Relaxed structures from a DFT study of Bi on Sc's site in ScAl7N8 (Cm)

They can include metastable forms and reference structures, such as a clean host or a free molecule. Learned potentials proposed many of the starting structures, and made any amorphous part.

A periodic cell (Al28BiN32Sc3, charge +2), relaxed in r2SCAN with forces of up to 0.37 eV/Å left:
64
Lattice="-5.0116 6.3218 5.4805 5.0116 6.3218 -5.4805 -5.0257 6.3218 -5.484" pbc="T T T"
Al 0.041 11.047 -8.168
N -0.638 9.491 -7.439
Al -2.516 9.486 -7.327
Al -2.455 12.643 -7.301
N -0.53 12.643 -7.312
N -2.897 6.322 -5.479
Al 0.04 6.321 -5.456
N 1.993 6.321 -5.466
Al -4.971 9.53 -5.48
N -3.036 9.473 -5.466
Sc -0.021 9.49 -5.497
N 2.05 9.483 -5.481
N -2.964 12.643 -5.482
Al -4.97 15.758 -5.48
N -3.036 15.813 -5.467
N -0.569 7.805 -4.498
Al -2.429 7.935 -4.506
Al 2.472 7.926 -4.528
N -5.628 8.016 -4.487
N -5.613 10.958 -4.494
Al -2.476 11.085 -4.54
N -0.593 11.16 -4.49
Al -2.476 14.201 -4.54
N -5.613 14.33 -4.494
N -5.628 17.27 -4.485
Al 0.048 11.033 -2.768
N -3.077 4.73 -2.73
Al 0.03 4.768 -2.724
N 1.934 4.754 -2.718
Al -4.971 7.917 -2.689
N -3.078 7.914 -2.729
Al 0.031 7.874 -2.724
N 1.934 7.889 -2.718
Al -4.982 11.033 -2.743
N -3.079 11.043 -2.728
N -3.079 14.243 -2.728
Al -4.982 14.255 -2.743
N -5.65 9.474 -1.959
N -0.645 12.644 -1.975
N -0.628 6.321 -1.932
Al -7.408 12.643 -1.886
Al -2.591 12.643 -1.855
Al -2.442 3.157 -1.82
N -0.522 3.155 -1.82
Al -2.504 6.322 -1.834
Al -7.528 9.48 -1.847
Al -2.44 9.486 -1.819
N -0.52 9.487 -1.82
N -5.515 12.644 -1.824
Al -4.98 6.321 0.028
N -3.033 6.321 0.017
Sc -0.014 6.322 0.009
Sc -5.033 9.475 -0.017
N -2.962 9.481 0
Bi -10.011 12.643 -0.006
Al -2.468 4.728 0.937
Al -2.468 7.915 0.937
N -5.605 7.805 0.989
Al -7.441 11.03 0.973
Al -2.54 11.038 0.953
N -5.581 11.159 0.983
Al -4.963 7.932 2.71
N -3.072 4.761 2.764
N -3.072 7.883 2.765

A periodic cell (Al28BiN32Sc3), relaxed in r2SCAN with forces of up to 0.38 eV/Å left:
64
Lattice="-5.0116 6.3218 5.4805 5.0116 6.3218 -5.4805 -5.0257 6.3218 -5.484" pbc="T T T"
Al 0.014 11.035 -8.205
N -0.639 9.469 -7.426
Al -2.517 9.47 -7.316
Al -2.433 12.644 -7.293
N -0.516 12.643 -7.307
Al -0.15 6.322 -5.452
N 1.895 6.321 -5.466
Al -5.005 9.483 -5.45
N -3.043 9.458 -5.456
Sc 0.02 9.502 -5.503
N 2.07 9.495 -5.49
Sc -5.024 12.643 -5.479
N -2.951 12.643 -5.474
N -3.043 15.829 -5.457
Al -5.004 15.803 -5.45
Al -2.355 7.921 -4.513
Al 2.464 7.899 -4.535
N -5.696 8.041 -4.454
N -5.608 10.969 -4.506
Al -2.466 11.072 -4.54
N -0.586 11.156 -4.515
Al -2.465 14.214 -4.54
N -5.608 14.318 -4.507
N -5.696 17.245 -4.453
N -0.486 7.885 -4.44
Al -4.965 11.028 -2.762
Al 0.014 11.079 -2.76
Al -4.965 14.259 -2.762
N -3.078 4.732 -2.742
Al 0.063 4.747 -2.69
N 1.951 4.754 -2.686
Al -4.999 7.929 -2.725
N -3.079 7.912 -2.742
Al 0.062 7.895 -2.69
N 1.951 7.889 -2.686
N -3.077 11.021 -2.739
N -3.077 14.265 -2.739
N -0.737 12.643 -2.04
N -0.626 6.321 -1.933
N -5.651 9.496 -1.946
Al -7.347 12.643 -1.876
N -5.453 12.643 -1.914
N -0.517 3.144 -1.81
Al -2.432 3.162 -1.827
Al -2.508 6.322 -1.848
Al -7.528 9.496 -1.836
Al -2.431 9.481 -1.826
N -0.516 9.499 -1.81
Al -2.605 12.643 -1.837
Al -4.977 6.321 0.02
N -3.027 6.322 0.011
Sc -4.991 9.462 -0.022
N -2.941 9.47 -0.009
Bi -9.883 12.643 -0.033
N -7.43 12.644 -0.007
Al -2.461 4.727 0.939
Al -2.46 7.915 0.94
Al -2.547 11.066 0.945
N -5.598 7.808 0.965
Al -7.365 11.044 0.967
N -5.497 11.08 1.041
Al -4.997 7.886 2.721
N -3.078 4.771 2.76
N -3.078 7.872 2.76

A periodic cell (Al28BiN32Sc3, charge -2), relaxed in r2SCAN with forces of up to 0.52 eV/Å left:
64
Lattice="-5.0116 6.3218 5.4805 5.0116 6.3218 -5.4805 -5.0257 6.3218 -5.484" pbc="T T T"
Al -0.025 11.059 -8.199
N -0.658 9.473 -7.416
Al -2.532 9.469 -7.316
Al -2.453 12.644 -7.288
N -0.536 12.652 -7.272
Al -0.208 6.319 -5.472
N 1.814 6.331 -5.475
N -3.039 9.462 -5.46
Sc -0.036 9.508 -5.477
N 2 9.511 -5.54
N -2.955 12.629 -5.465
N -2.975 15.766 -5.473
Al -4.979 15.953 -5.495
Al -5.038 9.411 -5.436
Al -2.43 7.867 -4.559
N -5.594 10.992 -4.56
N -5.603 14.388 -4.552
Al 2.428 7.908 -4.54
Al -2.463 11.067 -4.528
N -0.584 11.165 -4.463
Al -2.45 14.191 -4.54
N -0.525 7.885 -4.436
N -5.844 8.153 -4.387
N -5.792 17.264 -4.373
N -3.104 4.738 -2.781
Al -5.047 7.923 -2.781
N -3.114 7.903 -2.761
Al -4.974 11.027 -2.804
Al -4.981 14.292 -2.804
N -3.102 14.278 -2.762
Al 0.033 4.741 -2.673
N 1.908 4.755 -2.659
Al 0.013 7.891 -2.695
N 1.892 7.871 -2.665
N -3.092 11.025 -2.743
Al 0.03 11.1 -2.653
N -0.794 12.697 -2.061
N -5.436 12.659 -1.997
Al -2.539 6.326 -1.869
N -0.665 6.313 -1.937
Al -7.513 9.479 -1.869
N -5.637 9.518 -1.942
Al -7.323 12.609 -1.938
N -0.55 3.149 -1.811
Al -2.465 3.164 -1.848
Al -2.463 9.473 -1.842
N -0.573 9.467 -1.834
Al -2.634 12.661 -1.826
Bi -9.681 12.418 -0.17
N -7.254 12.601 -0.073
Al -4.976 6.312 0.048
N -3.028 6.331 -0.002
Sc -0.003 6.363 -0.01
Sc -5.017 9.449 -0.025
N -2.974 9.486 -0.021
Al -2.447 4.704 0.889
Al -2.453 7.945 0.916
Al -7.358 11.01 0.921
N -5.585 7.798 0.98
Al -2.595 11.097 0.952
N -5.486 11.055 1.057
N -3.04 4.741 2.686
Al -5.015 7.894 2.746
N -3.081 7.867 2.745

A periodic cell (Al28BiN32Sc3, charge -2, atomic moments summing to 1.2 μB), relaxed in r2SCAN with forces of up to 0.33 eV/Å left:
64
Lattice="-5.0116 6.3218 5.4805 5.0116 6.3218 -5.4805 -5.0257 6.3218 -5.484" pbc="T T T"
Al -0.008 11.067 -8.262
N -0.648 9.479 -7.444
Al -2.521 9.476 -7.335
Al -2.45 12.644 -7.293
N -0.536 12.643 -7.287
Al -0.209 6.32 -5.472
N 1.808 6.322 -5.479
Al -5.015 9.401 -5.465
N -3.021 9.477 -5.466
Sc -0.025 9.515 -5.508
N 2.014 9.497 -5.515
N -2.957 12.643 -5.469
N -3.018 15.81 -5.466
Al -5.012 15.887 -5.464
N -5.612 10.947 -4.554
N -5.612 14.341 -4.556
Al -2.379 7.905 -4.535
Al 2.416 7.888 -4.548
Al -2.462 11.077 -4.532
N -0.584 11.164 -4.493
Al -2.462 14.208 -4.532
N -0.49 7.907 -4.428
N -5.808 8.075 -4.432
N -5.809 17.21 -4.432
Al -5.019 7.897 -2.781
Al -4.987 11.012 -2.802
N -3.108 11.01 -2.753
Al -4.989 14.276 -2.803
N -3.111 14.278 -2.754
N -3.083 4.725 -2.743
Al 0.032 4.738 -2.684
N 1.91 4.764 -2.672
N -3.082 7.917 -2.743
Al 0.031 7.904 -2.684
N 1.909 7.88 -2.673
Al 0.002 11.113 -2.7
N -0.827 12.643 -2.07
N -5.657 9.486 -1.963
N -5.451 12.644 -2.002
Al -2.529 6.321 -1.86
N -0.651 6.321 -1.935
Al -7.53 9.488 -1.856
Al -7.357 12.643 -1.915
N -0.547 3.145 -1.817
Al -2.455 3.156 -1.833
Al -2.454 9.486 -1.834
N -0.545 9.498 -1.816
Al -2.642 12.645 -1.835
N -7.217 12.643 -0.06
Al -4.984 6.321 0.035
N -3.033 6.321 0.001
Sc -0.006 6.322 -0.002
Sc -5.033 9.45 -0.027
N -2.993 9.469 -0.034
Bi -9.624 12.642 -0.016
Al -2.465 4.705 0.909
Al -2.465 7.937 0.91
Al -7.39 11.06 0.946
Al -2.596 11.079 0.933
N -5.596 7.801 0.987
N -5.501 11.056 1.052
N -3.072 4.756 2.72
N -3.072 7.887 2.72
Al -5.01 7.853 2.78

A periodic cell (Al28BiN32Sc3, charge -4), relaxed in r2SCAN with forces of up to 0.11 eV/Å left:
64
Lattice="-5.0116 6.3218 5.4805 5.0116 6.3218 -5.4805 -5.0257 6.3218 -5.484" pbc="T T T"
Al 0.002 11.094 -8.301
N -0.636 9.488 -7.444
Al -2.503 9.49 -7.347
Al -2.448 12.643 -7.282
N -0.535 12.643 -7.274
Al -0.198 6.321 -5.466
N 1.774 6.322 -5.482
Al -4.993 9.314 -5.466
N -2.968 9.504 -5.468
Sc -0.058 9.508 -5.5
N 1.976 9.493 -5.527
Sc -5.012 12.644 -5.476
N -2.937 12.643 -5.452
N -2.967 15.782 -5.468
Al -4.992 15.974 -5.466
N -5.598 10.929 -4.592
N -5.599 14.359 -4.592
Al -2.412 7.883 -4.545
Al 2.387 7.889 -4.541
Al -2.43 11.088 -4.509
N -0.553 11.163 -4.482
Al -2.43 14.198 -4.509
N -0.497 7.904 -4.402
N -5.892 8.129 -4.384
N -5.892 17.16 -4.385
Al -5.009 7.871 -2.82
Al -5.003 10.992 -2.83
N -3.137 10.989 -2.762
Al -5.003 14.295 -2.83
N -3.137 14.297 -2.762
N -3.063 4.719 -2.715
Al 0.01 4.729 -2.661
N -3.063 7.924 -2.716
Al 0.011 7.913 -2.661
N 1.881 4.774 -2.648
N 1.881 7.868 -2.648
Al 0.014 11.15 -2.642
N -0.927 12.643 -2.171
N -5.442 12.643 -2.064
N -5.646 9.478 -1.963
N -0.655 6.321 -1.915
Al -7.514 9.475 -1.867
Al -7.367 12.643 -1.936
Al -2.678 12.643 -1.851
Al -2.462 3.146 -1.826
N -0.554 3.132 -1.808
Al -2.527 6.321 -1.849
Al -2.462 9.497 -1.826
N -0.554 9.51 -1.808
N -7.108 12.644 -0.104
Al -4.968 6.321 0.049
N -3.021 6.321 0.008
Sc -5.071 9.457 -0.019
N -3.036 9.472 -0.046
Bi -9.483 12.642 -0.025
Al -2.452 4.68 0.891
Al -2.452 7.963 0.891
Al -7.425 11.082 0.935
Al -2.625 11.076 0.939
N -5.564 7.801 0.999
N -5.509 11.061 1.079
N -3.046 4.735 2.691
N -3.046 7.908 2.692
Al -4.998 7.815 2.838

A periodic cell (Al28BiN32Sc3, charge -3, atomic moments summing to 0.6 μB), relaxed in r2SCAN with forces of up to 0.53 eV/Å left:
64
Lattice="-5.0116 6.3218 5.4805 5.0116 6.3218 -5.4805 -5.0257 6.3218 -5.484" pbc="T T T"
Al -0.019 11.073 -8.253
N -0.648 9.48 -7.432
Al -2.52 9.478 -7.333
Al -2.452 12.642 -7.286
N -0.536 12.646 -7.27
Al -0.209 6.321 -5.472
N 1.786 6.328 -5.476
Al -5.017 9.36 -5.451
N -3.009 9.48 -5.465
Sc -0.046 9.513 -5.49
N 1.987 9.502 -5.535
N -2.945 12.634 -5.459
Sc -5.021 12.667 -5.487
N -2.963 15.769 -5.472
Al -4.979 15.977 -5.48
Al -2.417 7.878 -4.556
N -5.592 10.961 -4.577
N -5.598 14.38 -4.575
Al 2.407 7.898 -4.54
Al -2.451 11.074 -4.521
N -0.573 11.165 -4.466
Al -2.441 14.192 -4.525
N -0.508 7.901 -4.419
N -5.869 8.143 -4.379
N -5.85 17.223 -4.388
N -3.088 4.725 -2.751
Al -5.032 7.899 -2.794
Al -4.987 11.011 -2.817
N -3.111 11.009 -2.753
Al -4.992 14.292 -2.819
N -3.118 14.283 -2.761
Al 0.019 4.735 -2.668
N 1.891 4.765 -2.653
N -3.093 7.911 -2.747
Al 0.012 7.904 -2.678
N 1.886 7.868 -2.656
Al 0.027 11.123 -2.645
N -0.855 12.66 -2.083
N -5.442 12.651 -2.032
Al -2.536 6.321 -1.865
N -0.664 6.318 -1.929
Al -7.51 9.474 -1.87
N -5.639 9.499 -1.95
Al -7.349 12.628 -1.938
N -0.553 3.139 -1.811
Al -2.463 3.153 -1.838
Al -2.464 9.484 -1.835
N -0.564 9.49 -1.819
Al -2.657 12.65 -1.83
Bi -9.538 12.541 -0.101
N -7.17 12.632 -0.087
N -3.023 6.325 -0.001
Sc -5.05 9.448 -0.016
N -3.01 9.477 -0.035
Al -4.971 6.314 0.053
Al -2.445 4.69 0.887
Al -2.451 7.954 0.9
Al -7.4 11.05 0.92
Al -2.616 11.088 0.943
N -5.577 7.791 0.999
N -5.501 11.057 1.067
N -3.038 4.733 2.685
N -3.063 7.891 2.712
Al -5.006 7.849 2.795

A periodic cell (Al28BiN32Sc3, charge -1, atomic moments summing to 0.6 μB), relaxed in r2SCAN with forces of up to 0.24 eV/Å left:
64
Lattice="-5.0116 6.3218 5.4805 5.0116 6.3218 -5.4805 -5.0257 6.3218 -5.484" pbc="T T T"
Al -0.015 11.049 -8.204
N -0.653 9.47 -7.422
Al -2.53 9.472 -7.32
Al -2.45 12.644 -7.292
N -0.534 12.648 -7.289
Al -0.206 6.32 -5.467
N 1.837 6.324 -5.477
N -3.048 9.46 -5.464
Sc -0.009 9.507 -5.491
N 2.036 9.499 -5.514
N -2.964 12.638 -5.472
N -3.02 15.803 -5.466
Al -5.004 15.887 -5.472
Al -5.028 9.433 -5.448
Al -2.388 7.903 -4.539
Al 2.444 7.891 -4.548
N -5.61 10.967 -4.539
Al -2.473 11.069 -4.54
N -0.593 11.163 -4.493
Al -2.47 14.206 -4.544
N -5.613 14.358 -4.538
N -0.505 7.892 -4.437
N -5.766 8.051 -4.44
N -5.759 17.262 -4.407
N -3.098 4.737 -2.765
Al -5.031 7.919 -2.76
N -3.103 7.905 -2.759
Al -4.977 11.024 -2.791
Al -4.981 14.276 -2.79
N -3.099 14.275 -2.754
Al 0.041 4.743 -2.684
N 1.922 4.757 -2.676
Al 0.036 7.896 -2.694
N 1.919 7.881 -2.684
N -3.093 11.021 -2.747
Al 0.01 11.092 -2.712
N -0.783 12.677 -2.068
N -5.658 9.501 -1.958
N -5.45 12.649 -1.968
Al -2.528 6.325 -1.863
N -0.65 6.319 -1.938
Al -7.535 9.49 -1.854
Al -7.34 12.63 -1.916
N -0.541 3.148 -1.815
Al -2.454 3.164 -1.84
Al -2.455 9.476 -1.841
N -0.553 9.485 -1.824
Al -2.636 12.653 -1.836
Bi -9.774 12.528 -0.13
Al -4.984 6.319 0.031
N -3.033 6.327 0
Sc -0.012 6.338 -0.002
Sc -5.012 9.456 -0.035
N -2.966 9.478 -0.022
N -7.315 12.627 -0.045
Al -2.463 4.716 0.912
Al -2.464 7.932 0.923
Al -7.366 11.029 0.942
Al -2.583 11.085 0.943
N -5.601 7.807 0.964
N -5.496 11.061 1.047
N -3.069 4.759 2.72
Al -5.015 7.895 2.725
N -3.087 7.873 2.747

A periodic cell (Al28BiN32Sc3, charge +1, atomic moments summing to 0.7 μB), relaxed in r2SCAN with forces of up to 0.15 eV/Å left:
64
Lattice="-5.0116 6.3218 5.4805 5.0116 6.3218 -5.4805 -5.0257 6.3218 -5.484" pbc="T T T"
Al 0.027 11.035 -8.176
N -0.646 9.475 -7.422
Al -2.525 9.477 -7.321
Al -2.448 12.643 -7.301
N -0.529 12.643 -7.312
Al -2.525 15.81 -7.321
N -2.751 6.321 -5.476
Al 0.028 6.321 -5.451
N 1.987 6.321 -5.465
Al -4.987 9.517 -5.463
N -3.042 9.468 -5.462
Sc -0.006 9.484 -5.497
N 2.056 9.49 -5.486
N -2.959 12.643 -5.481
Al -4.987 15.769 -5.463
N -3.042 15.818 -5.462
N -0.541 7.817 -4.482
Al -2.408 7.923 -4.509
Al 2.482 7.929 -4.521
N -5.616 10.976 -4.497
Al -2.474 11.078 -4.542
N -0.594 11.148 -4.515
Al -2.475 14.209 -4.542
N -5.616 14.311 -4.497
N -5.662 8.074 -4.442
N -5.662 17.213 -4.442
Al 0.031 11.05 -2.777
N -3.081 4.729 -2.729
Al 0.033 4.764 -2.713
N 1.931 4.753 -2.704
Al -4.984 7.93 -2.695
N -3.081 7.914 -2.73
Al 0.033 7.879 -2.713
N 1.931 7.889 -2.704
Al -4.988 11.034 -2.745
N -3.09 11.034 -2.734
Al -4.988 14.252 -2.746
N -3.09 14.253 -2.734
N -0.704 12.643 -2.08
N -0.635 6.322 -1.929
N -5.658 9.489 -1.941
Al -7.395 12.643 -1.871
Al -2.591 12.643 -1.864
Al -2.441 3.158 -1.824
N -0.523 3.152 -1.819
Al -2.514 6.322 -1.838
Al -2.441 9.485 -1.824
N -0.524 9.491 -1.819
N -5.498 12.643 -1.834
Al -4.987 6.321 0.021
N -3.039 6.322 0.015
Sc -0.005 6.322 0.004
Sc -5.019 9.481 -0.017
N -2.956 9.475 -0.005
Bi -9.987 12.643 -0.035
Al -2.47 4.732 0.939
Al -2.47 7.912 0.939
N -5.605 7.816 0.966
Al -7.42 11.042 0.972
Al -2.53 11.036 0.959
N -5.553 11.147 0.998
Al -4.981 7.915 2.704
N -3.079 4.765 2.761
N -3.078 7.878 2.761

A periodic cell (Al56BiN64Sc7, charge +2), relaxed in r2SCAN with forces of up to 0.11 eV/Å left:
128
Lattice="-10.0372 -6.3218 -0.0035 10.0372 -6.3218 0.0035 0.0141 -6.3218 10.9645" pbc="T T T"
N -2.948 -9.481 -0.002
N 1.987 -9.492 0.018
Al 0.055 -9.43 0.003
N -7.906 -6.322 0
Al -4.947 -6.322 0.025
N -3.013 -6.322 0.014
Sc -0.004 -6.322 0.002
Al 5.022 -6.322 0.028
N 7.004 -6.322 0.019
Al 0.055 -3.213 0.003
N 1.987 -3.152 0.018
Al -2.465 -7.914 0.95
Al -2.465 -4.729 0.949
Al -2.552 -11.04 0.955
Al 2.6 -11.027 0.981
N -0.609 -10.936 1.007
N -0.58 -8.004 0.992
Al -7.437 -7.938 0.978
Al 2.558 -7.88 0.953
Al 7.485 -7.925 0.958
N -5.587 -7.8 0.983
N 4.444 -7.816 0.989
N -5.587 -4.843 0.983
Al 2.559 -4.763 0.953
N 4.444 -4.827 0.989
N -0.58 -4.64 0.992
N -0.61 -1.708 1.006
N -8.099 -7.914 2.749
Al -4.999 -11.08 2.756
N -3.085 -11.078 2.761
N 1.938 -11.052 2.752
Al 0.048 -11.041 2.806
Al -9.989 -7.924 2.803
Al -4.976 -7.881 2.753
N -3.074 -7.888 2.755
Al 0.037 -7.916 2.752
N 1.943 -7.919 2.757
Al 5.038 -7.884 2.76
N 6.951 -7.887 2.764
Al -4.976 -4.762 2.753
N -3.074 -4.756 2.754
Al 0.037 -4.727 2.752
N 1.943 -4.725 2.757
N -0.633 -9.486 3.53
N -5.643 -6.321 3.538
N 4.388 -6.321 3.549
N -0.633 -3.157 3.53
Al 2.522 -12.644 3.65
Al -2.52 -9.48 3.643
Al 7.517 -9.485 3.647
Al 2.507 -6.322 3.646
Al -2.447 -12.644 3.664
N -0.521 -12.643 3.654
Al -7.452 -9.49 3.665
N -5.539 -9.478 3.66
Al 2.585 -9.475 3.668
N 4.498 -9.487 3.663
Al -2.437 -6.322 3.659
N -0.518 -6.321 3.663
N -2.942 -12.644 5.482
Al 0.043 -12.644 5.519
N 1.99 -12.644 5.495
Sc 5.013 -12.644 5.481
N -7.981 -9.484 5.48
Al -4.979 -9.483 5.509
N -3.023 -9.484 5.497
Sc -0.014 -9.475 5.475
N 2.057 -9.482 5.483
Al 5.059 -9.483 5.512
N 7.014 -9.482 5.5
N -2.951 -6.322 5.479
Al 0.041 -6.322 5.507
N 1.988 -6.322 5.502
Sc 5.021 -6.322 5.482
Sc -0.015 -3.17 5.475
Al -2.457 -14.209 6.424
Al 2.556 -14.24 6.425
Al -2.457 -11.078 6.424
Al 7.563 -11.078 6.424
Al -7.474 -11.048 6.414
Al 2.556 -11.047 6.425
Al -2.474 -7.888 6.42
Al 2.563 -7.918 6.418
N -0.571 -14.137 6.468
N -0.57 -11.151 6.467
N -5.595 -10.971 6.471
N 4.438 -10.968 6.469
N -5.599 -7.998 6.465
N 4.442 -7.995 6.474
N -0.588 -7.8 6.478
N -0.588 -4.845 6.478
Al -4.963 -14.248 8.221
N -3.06 -14.238 8.238
Al 0.046 -14.198 8.223
N 1.951 -14.213 8.242
N -8.09 -11.085 8.243
Al 0.047 -11.09 8.223
N 1.951 -11.075 8.241
Al -9.979 -11.033 8.191
Al -4.963 -11.04 8.221
N -3.06 -11.049 8.238
Al 5.046 -11.039 8.223
N 6.961 -11.045 8.24
Al -4.991 -7.927 8.219
N -3.076 -7.921 8.236
Al 0.058 -7.933 8.194
N 1.947 -7.881 8.247
N -0.606 -12.644 9.033
N -5.633 -9.488 9.025
N 4.404 -9.478 9.028
N -0.644 -6.322 8.987
Al -2.432 -15.801 9.135
N -0.507 -15.811 9.148
Al 2.529 -15.802 9.119
Al -7.393 -12.644 9.075
N -5.511 -12.644 9.147
Al -2.49 -12.644 9.119
Al 2.593 -12.644 9.137
N 4.516 -12.644 9.143
Al 7.44 -12.644 9.114
Al -2.432 -9.487 9.135
N -0.507 -9.477 9.148
Al 2.53 -9.486 9.118
Bi -10.005 -12.644 10.957
N 2.084 -12.644 10.964
Sc -5.006 -9.487 10.952
N -2.934 -9.483 10.962
Sc 5.032 -9.478 10.955

A periodic cell (Al56BiN64Sc7), relaxed in r2SCAN with forces of up to 0.12 eV/Å left:
128
Lattice="-10.0372 -6.3218 -0.0035 10.0372 -6.3218 0.0035 0.0141 -6.3218 10.9645" pbc="T T T"
Al 0.006 -9.462 0.036
N 1.967 -9.499 0.027
N -7.46 -6.323 -0.001
Al -5.13 -6.322 0.027
N -3.072 -6.322 0.017
Sc -0.031 -6.322 -0.001
N 2.046 -6.322 0.004
Al 5.011 -6.322 0.038
N 6.955 -6.322 0.02
Al 0.006 -3.181 0.037
N 1.967 -3.145 0.028
Al -2.508 -7.906 0.944
Al -2.508 -4.739 0.944
Al -2.524 -11.051 0.954
Al 2.66 -11.042 0.971
N -0.665 -10.903 1.042
N -0.609 -7.986 0.996
Al -7.377 -7.925 0.968
N -5.508 -7.88 1.027
Al 2.531 -7.889 0.952
Al 7.513 -7.915 0.957
N 4.412 -7.808 1
N -5.509 -4.764 1.026
Al 2.531 -4.754 0.952
N 4.412 -4.835 1
N -0.609 -4.657 0.996
N -0.665 -1.739 1.041
N 1.938 -11.053 2.744
N -8.1 -7.913 2.741
N -3.107 -11.079 2.768
Al 0.026 -11.037 2.771
Al -10.011 -7.927 2.767
Al -4.954 -7.895 2.777
N -3.06 -7.888 2.78
Al 0.014 -7.919 2.752
N 1.924 -7.92 2.761
Al 5.025 -7.884 2.761
N 6.93 -7.886 2.772
N -3.06 -4.755 2.78
Al 5.025 -4.759 2.761
Al -4.954 -4.749 2.777
Al 0.014 -4.724 2.752
N 1.924 -4.724 2.761
N -5.643 -6.322 3.542
Al 2.512 -12.644 3.638
Al -2.513 -9.488 3.648
N -0.631 -9.483 3.556
Al 2.489 -6.322 3.645
N 4.37 -6.322 3.556
N -0.631 -3.16 3.555
Al -2.452 -12.644 3.659
N -0.528 -12.643 3.661
Al -7.463 -9.483 3.66
N -5.549 -9.482 3.675
Al 2.574 -9.482 3.663
N 4.488 -9.483 3.678
Al 7.524 -9.477 3.651
Al -2.433 -6.322 3.672
N -0.521 -6.322 3.668
N -2.953 -12.644 5.483
Al 0.031 -12.644 5.512
N 1.983 -12.644 5.495
Sc 5.002 -12.644 5.487
N -7.979 -9.483 5.481
Al -4.991 -9.484 5.511
N -3.037 -9.484 5.501
Sc -0.009 -9.486 5.483
N 2.059 -9.483 5.485
Al 5.046 -9.482 5.515
N 7 -9.481 5.504
Sc 10.028 -9.48 5.487
N -2.963 -6.322 5.49
Al 0.027 -6.322 5.508
N 1.978 -6.322 5.503
Sc 5.01 -6.322 5.485
Al -2.464 -14.209 6.426
Al 2.541 -14.24 6.431
Al -2.464 -11.078 6.426
Al 7.558 -11.077 6.434
Al -7.488 -11.049 6.425
Al 2.541 -11.048 6.431
Al -2.479 -7.889 6.43
Al 2.549 -7.916 6.429
N -0.582 -14.128 6.472
N -0.582 -11.159 6.471
N -5.607 -10.966 6.463
N 4.421 -10.969 6.47
N -5.616 -7.996 6.466
N 4.43 -7.999 6.467
N -0.594 -7.814 6.454
N -0.595 -4.831 6.454
N -3.061 -14.252 8.231
Al 0.019 -14.203 8.235
N 1.929 -14.214 8.244
N -8.109 -11.096 8.243
Al 0.02 -11.085 8.235
N 1.929 -11.074 8.244
Al -4.959 -11.033 8.209
N -3.061 -11.036 8.232
Al 5.022 -11.036 8.228
N 6.923 -11.038 8.238
Al -5.015 -7.93 8.224
N -3.114 -7.928 8.234
Al 0.018 -7.889 8.204
N 1.928 -7.87 8.247
Al 5.078 -7.933 8.212
Al 0.017 -4.756 8.203
N -0.738 -6.322 8.906
N -0.643 -12.644 9.031
N -5.665 -9.496 9.018
N 4.373 -9.47 9.021
Al -2.438 -15.812 9.137
N -0.519 -15.815 9.146
Al 2.494 -15.816 9.129
Al -7.346 -12.644 9.093
N -5.457 -12.644 9.066
Al -2.541 -12.644 9.135
Al 2.567 -12.644 9.144
N 4.484 -12.644 9.147
Al 7.45 -12.644 9.116
Al -2.438 -9.476 9.137
N -0.52 -9.473 9.147
Al 2.494 -9.472 9.129
Sc 5.039 -15.776 10.946
Bi -9.868 -12.643 10.927
Sc 5.039 -9.511 10.946
N -2.944 -15.809 10.955
N -2.944 -9.479 10.956
